the Pt6AuCu5 (010) surface (Immm, orthorhombic) (10.9-Å-thick slab) was studied in GGA-PBEsol, where its density of states N(E) averaged over approximately E_F ± 0.2 eV equals 1.068 states/eV per atom.

Within DFT-LDA, Ag2GaS3 (Cc) is found to have a density of states N(E) averaged over approximately E_F ± 0.4 eV of 0.509 states/eV per atom.